Calculated properties

compound & space group & functional & remark & mixing energy relative to YSi₂ and YSn₂ in the I41/amd structure [meV/atom] \\
\hline
Y₄Sn₃Si₅ & C2 & HISS & doubtful: the cell and its end members may not have kept one structure & 78.49 \\
YSnSi & Fdd2 & HSE06 hybrid DFT & doubtful: the cell and its end members may not have kept one structure & 77.60 \\